First-principles data

## SrCu4Sn2 (space group I4/mcm), +1.2% biaxial strain in the (001) plane
HSE12s results
remark: doubtful
ΔE vs. the undeformed cell: 2.369 meV/atom

## rock-salt NiO, ε_biax = +1.6% in the (001) plane
DFT-LDA results
remark: not the ground state; doubtful
ΔE vs. the undeformed cell: 5.101 meV/atom
average of the two in-plane principal stresses (tension taken as positive): 5.973 GPa

## GaKGeO4 (space group I-4, #82), -1% [110] uniaxial strain
CHGNet 0.3.0 (machine-learned potential) results
ΔE vs. the undeformed cell: 0.235 meV/atom
uniaxial stress (tension positive): -0.441 GPa

## Ag4Y4Se3STe4 (space group Pm, #6), [001]–[010] shear strain: +1.8%
MACE-MPA-0 (machine-learned potential) results
ΔE vs. the undeformed cell: 0.456 meV/atom
shear stress: 0.296 GPa